First-principles data

Within PET-OMAD-S (machine-learned potential), Cu2ZnSnSeTe3 (No. 8) is found to have a K_0 of 54 GPa.
Ni2CuAl4 (No. 166) was studied in rMS-RPBEl, where its electronic density of states near the Fermi level (within about 0.2 eV) equals 0.339 states/eV per atom.
Within PBEsol, the (111) surface of Rb2MnI6 (Fm-3m) (6.4 Å film) is found to have a calculated band gap of 0.29 eV.
Fe_{Ir} in Mo2Ir3Rh3 (No. 187) (1-in-9 replacement) was studied in r²SCAN, where its electronic density of states near the Fermi level (within about 0.4 eV) equals 0.695 states/eV per atom, its spin polarisation near the Fermi level equals -0.03 %, its cell spin magnetic moment equals 1.453 μB and its highest spin moment of any atom equals 2.636 μB.
V_{Si}^0 (site 3 of 3) in La2TiIr3Si4 (No. 115) (supercell of 30 atoms) was studied in HSE06, where its electronic density of states near the Fermi level (within about 0.4 eV) equals 0.540 states/eV per atom.
Within r²SCAN, Se substituting for C (next to 6 Zr) in Al4Zr2C5 (C2/m) (1 in 15) is found to have a unit cell dimension a of 5.865 angstrom, a unit-cell edge length b of 3.386 angstrom, a c lattice constant of 13.97 angstrom, a mean dopant–neighbour distance over the 6 closest atoms of 2.594 angstrom and a change in average atomic volume of 3.835 %.
Within PBEsol, ZrTi3V2Si6 (No. 6) is found to have an electronic density of states near the Fermi level (within about 0.4 eV) of 0.655 states/eV per atom.
Co_{i}^0 in Zr6CoAs2 (No. 157) (supercell of 27 atoms) was studied in r²SCAN, where its electronic density of states near the Fermi level (within about 0.4 eV) equals 0.750 states/eV per atom.